DFT results

The reaction Ti(NMe2)4 → Ti(NMe2)3* + NMe2* (dissociative adsorption) on O-precovered Ru(0001) (0.25 ML, hcp hollows, 2×2 overlayer) (1.01 nm² surface cell) was studied in r2SCAN+rVV10 (remark: crowded by its periodic images; other bonds change too; the saddle covers only a later part of the step), where its ΔZPE‡ from the initial state of the path equals -0.03 eV and its ZPE(TS) − ZPE(separated reactants) equals -0.01 eV.